First-principles data

TlZnScSe3 (#160), gap: HSE06, wavelength: 589, thickness: 500 by r²SCAN with independent particles and HSE06's gap, at long wavelengths → independent-particle refractive index in the long-wavelength limit 2.78, Δn(ω→0) in the IPA 0.116
Sn4Nb8W5O39 (#75) by r²SCAN → modulus of rigidity 63 GPa, E 162 GPa
TiCoSi (F-43m) by r²SCAN → mean atomic volume 14.2 Å3/atom
Sr2Mg2ON2 (#166) by HSE → theoretical minimum direct band gap 3.31 eV
InNbO3 (#148) by r²SCAN+rVV10 → mean atomic volume 16.8 Å3/atom
AgAl7F24 (#2), without spin polarization by r²SCAN0 → theoretical band gap 2.87 eV
CuBe4AlO6 (P63/mmc) by r²SCAN+U → compression modulus 211 GPa
WMoSe3S(0001) surface (#164) by HSE06, as a correction to r²SCAN+rVV10 (remark: about 0.8 eV less on a face of like energy) → ionization energy of the lowest-energy surface (HSE06) 5.58 eV, EA (HSE06) 4.60 eV
RbSnP (P63mc) by r²SCAN → theoretical density 4.13 g/cm3, energy above the convex hull of competing phases -13 meV atom⁻¹, cohesive energy E_c 2.89 eV/atom
H-lanthanum orthoborate(001) surface by r²SCAN → specific surface energy 0.67 J/m^2
Ca2YGa3HfSi2O14(100) surface (#5), against: SiC by band alignment (HSE06, as a correction to r²SCAN) → HSE06 conduction band offset relative to cubic SiC 2.05 eV, hole barrier height Φ_h from cubic-phase SiC (HSE06) 1.54 eV, HSE06 limiting barrier height for carriers from cubic SiC at the most stable facet 1.54 eV
Ti8IrTaO20 (#82) by r²SCAN → modulus of rigidity 58 GPa, E 158 GPa
TaNb2B6(11-21) surface (#191) by r²SCAN → specific surface energy 1.78 J/m^2
AgAuSe(11-1) surface (#12) by the study of adsorption in HSE06 (starting from r²SCAN's structures) → HSE06 adsorption energy of O 2.60 eV, HSE06 adsorption energy of S 0.57 eV, HSE06 adsorption energy difference ΔE_O* − ΔE_S* 2.04 eV
Ca3Zn3W2O12(100) surface (#230) by r²SCAN (remark: may be polar) → specific surface energy 1.51 J/m^2
Na4CaPd15 (#123), H_{i} center by BEEF-vdW (remark: in a cell of 40 atoms) → interstitial hydrogen binding energy 0.27 eV, effective volume of one added hydrogen atom 1.6 Å³